First-principles data

- elpasolite YbKCs2F6: r²SCAN mean Bader basin volume (Cs) 36.3 Å³, mean Bader basin volume (K) 18.1 Å³, mean Bader basin volume (Yb) 11.9 Å³, mean Bader basin volume (F) 17.3 Å³
- CeReB4 (space group Pbam): r²SCAN mean Bader basin volume (Ce) 16.2 Å³, mean Bader basin volume (Re) 14.5 Å³, mean Bader basin volume (B) 8.3 Å³
- intermetallic LaSc3Al8 (space group P3m1): r²SCAN mean Bader basin volume (La) 22.8 Å³, mean Bader basin volume (Sc) 13.2 Å³, mean Bader basin volume (Al) 21.0 Å³
- calcium holmium sulfide CaHo2S4 (space group Pnma): r²SCAN mean Bader basin volume (Ca) 13.7 Å³, mean Bader basin volume (Ho) 15.2 Å³, mean Bader basin volume (S) 29.9 Å³
- intermetallic Mg2PdGa3 (space group Pmm2): r²SCAN mean Bader basin volume (Mg) 6.3 Å³, mean Bader basin volume (Pd) 25.2 Å³, mean Bader basin volume (Ga) 22.3 Å³
- nickel cobalt telluride NiCo5Te8 (space group F-43m): r²SCAN mean Bader basin volume (Ni) 16.3 Å³, mean Bader basin volume (Co) 12.8 Å³, mean Bader basin volume (Te) 27.2 Å³
- intermetallic La3Cu4In2 (space group C2/m): r²SCAN mean Bader basin volume (La) 24.6 Å³, mean Bader basin volume (Cu) 19.6 Å³, mean Bader basin volume (In) 27.4 Å³
- Rb3As2Br6Cl3 (space group P-3m1): r2SCAN+rVV10 mean Bader basin volume (Rb) 28.9 Å³, mean Bader basin volume (As) 15.1 Å³, mean Bader basin volume (Br) 36.4 Å³, mean Bader basin volume (Cl) 30.4 Å³
- C22H10N8PtS8 (space group P-1): r2SCAN+rVV10 mean Bader basin volume (Pt) 20.9 Å³, mean Bader basin volume (C) 10.0 Å³, mean Bader basin volume (N) 18.6 Å³, mean Bader basin volume (H) 7.3 Å³, mean Bader basin volume (S) 22.4 Å³
- strontium gallium germanide Sr3Ga2Ge2 (space group C2/m): r²SCAN mean Bader basin volume (Sr) 21.3 Å³, mean Bader basin volume (Ga) 28.2 Å³, mean Bader basin volume (Ge) 37.0 Å³
- Sn6Te5S (space group C2/m): r2SCAN+rVV10 mean Bader basin volume (Sn) 25.2 Å³, mean Bader basin volume (Te) 37.0 Å³, mean Bader basin volume (S) 28.2 Å³
- iron gallium germanide FeGaGe (space group Fddd): r²SCAN mean Bader basin volume (Fe) 11.9 Å³, mean Bader basin volume (Ga) 14.6 Å³, mean Bader basin volume (Ge) 16.5 Å³